{"compound": "CN adsorbate on Ru(0001)", "method": "r2SCAN+rVV10//rev-vdW-DF2", "remark": "the same calculation in rev-vdW-DF2 missed its lab check", "formation energy (against CH4(g), NH3(g) and H2(g)) [eV]": 1.82}